Calculated properties

Compound; System; Theory; Remark; Result
Te-substituted GaP (F-43m, 3.12% Te occupancy on the P site, 7.7×10²⁰ cm⁻³); without spin-orbit coupling, periodic arrangement of neutral dopant atoms, undoped bulk r2SCAN cell dimensions; HSE06 on r²SCAN geometries; not checked against measurements; "Fermi level above the conduction band edge (undoped host with as many electrons in rigid bands) 0.228 eV; density of states at the Fermi level (undoped host with as many electrons in rigid bands) 5.3e+21 per eV per cm³"
wz-CdS (P6_3mc) with Ga substituting on 6.25% of the Cd sites, 1.2×10²¹ cm⁻³; non-SOC calculation, ordered array of charge-neutral dopants, undoped r2SCAN+rVV10 cell parameters; TASK on r²SCAN geometries; not checked against measurements; Fermi level above the conduction band edge (undoped host with as many electrons in jellium) 1.228 eV
ZnO (P63mc) with Ti on 6.25% of the Zn sites (2.6×10²¹ cm⁻³); periodic array of neutral dopants, at the undoped r2SCAN lattice, site symmetry m, no spin-orbit coupling; HSE06 on r²SCAN geometries; "not checked against measurements; another form is close in energy, and other methods may prefer it"; "Fermi level above the conduction band edge (undoped host with as many electrons in rigid bands) 1.760 eV; density of states at the Fermi level (undoped host with as many electrons in rigid bands) 3.1e+21 per eV per cm³"
MgZnO₂, Pmc2₁ phase, with 6.25% of O replaced by Cl (2.6 × 10^21 cm^-3); ordered alloy, periodic array of neutral dopants, site beside 2 Mg and 2 Zn, at the undoped r2SCAN lattice, site symmetry m, no spin-orbit coupling; LAK on r²SCAN geometries; "not checked against measurements; another form is close in energy, and other methods may prefer it"; Fermi level above the conduction band edge (undoped host with as many electrons in jellium) 1.561 eV
Ia-3 In₂O₃ with 4.8×10²⁰ Ta atoms/cm³ occupying 1.56% of the In positions; periodic supercell, dopant charge state q = 0, site next to 6 O, undoped r2SCAN cell parameters, site point group 2, SOC not included; DFT (r2SCAN); "not checked against measurements; another form is close in energy, and other methods may prefer it"; "Fermi level above the conduction band edge (undoped host with as many electrons in rigid bands) 1.207 eV; density of states at the Fermi level (undoped host with as many electrons in rigid bands) 1.6e+21 per eV per cm³"
InGaZnO₄:F (R3m) at a doping concentration of 4.9×10²⁰ cm⁻³ (1% of O replaced); Ga and Zn in different layers, q = 0 dopant with periodic images, nearest neighbors 1 Ga and 3 Zn, r2SCAN lattice of the undoped host, site point group 3m, no SOC; LAK on r²SCAN geometries; "not checked against measurements; another form is close in energy, and other methods may prefer it"; Fermi level above the conduction band edge (undoped host with as many electrons in jellium) 0.763 eV
In2O3 (Ia-3) with Te on 3.12% of the In sites (9.5×10²⁰ cm⁻³); periodic array of neutral dopants, site beside 6 O, at the undoped r2SCAN lattice, site symmetry 3, no spin-orbit coupling; HSE06 on r²SCAN geometries; "not checked against measurements; another form is close in energy, and other methods may prefer it"; "Fermi level above the conduction band edge (undoped host with as many electrons in rigid bands) 1.201 eV; density of states at the Fermi level (undoped host with as many electrons in rigid bands) 1.5e+21 per eV per cm³"
diamond (space group Fd-3m) doped with 0.781 at.% substitutional antimony on carbon sites (1.4×10²¹ atoms/cm³); without spin-orbit coupling, periodic arrangement of neutral dopant atoms, undoped bulk r2SCAN cell dimensions; HSE06 on r²SCAN geometries; not checked against measurements; "Fermi level above the conduction band edge (undoped host with as many electrons in rigid bands) 0.278 eV; density of states at the Fermi level (undoped host with as many electrons in rigid bands) 7.8e+21 per eV per cm³"
GaN:Hf (P6_3mc, N_Hf = 6.1×10²⁰ cm⁻³, substitutional on 1.39% of the Ga sublattice); without spin-orbit coupling, periodic arrangement of neutral dopant atoms, undoped bulk r2SCAN cell dimensions; TASK on r²SCAN geometries; not checked against measurements; Fermi level above the conduction band edge (undoped host with as many electrons in jellium) 0.947 eV
Te-substituted BAs (F-43m, 1.56% Te occupancy on the As site, 5.7×10²⁰ cm⁻³); without spin-orbit coupling, periodic arrangement of neutral dopant atoms, undoped bulk r2SCAN cell dimensions; HSE06 on r²SCAN geometries; not checked against measurements; Fermi level above the conduction band edge (undoped host with as many electrons in jellium) 0.206 eV
Se-substituted InSb (F-43m, 1.56% Se occupancy on the Sb site, 2.3×10²⁰ cm⁻³); non-SOC calculation, ordered array of charge-neutral dopants, undoped r2SCAN+rVV10 cell parameters; DFT (r2SCAN); "not checked against measurements; the band is ill-defined at some k-points; the Fermi level is uncertain; the sampled k-points may miss some valleys"; Fermi level above the conduction band edge 0.895 eV
GaAlAs₂ in the P-4m2 structure with 6.25% substitution of Al by Si (6.8×10²⁰ cm⁻³); long-range-ordered alloy, regularly spaced neutral dopants, constrained to the pristine r2SCAN cell, no SO coupling; HSE06 on r²SCAN geometries; "not checked against measurements; the sampled k-points may miss some valleys"; Fermi level above the conduction band edge 0.388 eV
Te-substituted AlSb (F-43m, 3.12% Te occupancy on the Sb site, 5.4×10²⁰ cm⁻³); non-SOC calculation, ordered array of charge-neutral dopants, undoped r2SCAN+rVV10 cell parameters; LAK on r²SCAN geometries; not checked against measurements; "Fermi level above the conduction band edge (undoped host with as many electrons in rigid bands) 0.173 eV; density of states at the Fermi level (undoped host with as many electrons in rigid bands) 4.9e+21 per eV per cm³"
Br-substituted cubic ZnS (F-43m) ([Br] = 4.0×10²⁰ cm⁻³, 1.56% of S sites); without spin-orbit coupling, periodic arrangement of neutral dopant atoms, undoped bulk r2SCAN cell dimensions; LAK on r²SCAN geometries; not checked against measurements; Fermi level above the conduction band edge (undoped host with as many electrons in jellium) 0.680 eV
BP (F-43m) with Te on 6.25% of the P sites (2.7×10²¹ cm⁻³); periodic array of neutral dopants, at the undoped r2SCAN lattice, no spin-orbit coupling; TASK on r²SCAN geometries; not checked against measurements; "Fermi level above the conduction band edge (undoped host with as many electrons in rigid bands) 0.496 eV; density of states at the Fermi level (undoped host with as many electrons in rigid bands) 8.7e+21 per eV per cm³"
S-substituted AlP (F-43m, 1.56% S occupancy on the P site, 3.8×10²⁰ cm⁻³); without spin-orbit coupling, periodic arrangement of neutral dopant atoms, undoped bulk r2SCAN cell dimensions; DFT (r2SCAN); not checked against measurements; Fermi level above the conduction band edge (undoped host with as many electrons in jellium) 0.234 eV
Zr-substituted InAs (F-43m, 3.12% Zr occupancy on the In site, 5.6×10²⁰ cm⁻³); periodic array of neutral dopants, at the undoped r2SCAN+rVV10 lattice, site symmetry 222, no spin-orbit coupling; LAK on r²SCAN geometries; "not checked against measurements; another form is close in energy, and other methods may prefer it; dopant states pin the Fermi level, so the carrier count is an estimate"; "Fermi level above the conduction band edge (undoped host with as many electrons in rigid bands) 0.354 eV; density of states at the Fermi level (undoped host with as many electrons in rigid bands) 1e+20 per eV per cm³"
α-Ga2O3 (R-3c) with Ta on 1.56% of the Ga sites (6.5×10²⁰ cm⁻³); periodic array of neutral dopants, at the undoped r2SCAN lattice, site symmetry 1, no spin-orbit coupling; DFT (r2SCAN); "not checked against measurements; another form is close in energy, and other methods may prefer it"; Fermi level above the conduction band edge (undoped host with as many electrons in jellium) 0.885 eV
substitutionally Ce-doped Zn₂SnO₄ (P₄₁₂₂) (6.25% of Zn sites, 1.5×10²¹ cm⁻³); periodic supercell, dopant charge state q = 0, site next to 4 O, undoped r2SCAN cell parameters, site point group 2, SOC not included; LAK on r²SCAN geometries; not checked against measurements; Fermi level above the conduction band edge 1.287 eV
ZnO (P63mc) with Hf on 6.25% of the Zn sites (2.6×10²¹ cm⁻³); periodic array of neutral dopants, at the undoped r2SCAN lattice, site symmetry 3m, no spin-orbit coupling; TASK on r²SCAN geometries; "not checked against measurements; another form is close in energy, and other methods may prefer it"; "Fermi level above the conduction band edge (undoped host with as many electrons in rigid bands) 2.375 eV; density of states at the Fermi level (undoped host with as many electrons in rigid bands) 4.8e+21 per eV per cm³"
substitutionally S-doped InAlP₂ (P-4m2, 1.56% of P sites, 3.4×10²⁰ cm⁻³); long-range-ordered alloy, regularly spaced neutral dopants, constrained to the pristine r2SCAN cell, no SO coupling; DFT (r2SCAN); "not checked against measurements; the sampled k-points may miss some valleys"; Fermi level above the conduction band edge 0.175 eV
cubic ZnS (F-43m) with I on 6.25% of the S sites (1.6×10²¹ cm⁻³); periodic array of neutral dopants, at the undoped r2SCAN lattice, no spin-orbit coupling; TASK on r²SCAN geometries; not checked against measurements; "Fermi level above the conduction band edge (undoped host with as many electrons in rigid bands) 0.969 eV; density of states at the Fermi level (undoped host with as many electrons in rigid bands) 9.6e+21 per eV per cm³"
α-phase Ga₂O₃ (space group R-3c) with 6.25% of the Ga atoms replaced by Si (2.6×10²¹ cm⁻³); without spin-orbit coupling, periodic arrangement of neutral dopant atoms, undoped bulk r2SCAN cell dimensions; HSE06 on r²SCAN geometries; not checked against measurements; "Fermi level above the conduction band edge (undoped host with as many electrons in rigid bands) 1.841 eV; density of states at the Fermi level (undoped host with as many electrons in rigid bands) 2.9e+21 per eV per cm³"
ZnO:Sc (P6_3mc, N_Sc = 5.9×10²⁰ cm⁻³, substitutional on 1.39% of the Zn sublattice); without spin-orbit coupling, periodic arrangement of neutral dopant atoms, undoped bulk r2SCAN cell dimensions; TASK on r²SCAN geometries; not checked against measurements; Fermi level above the conduction band edge (undoped host with as many electrons in jellium) 0.793 eV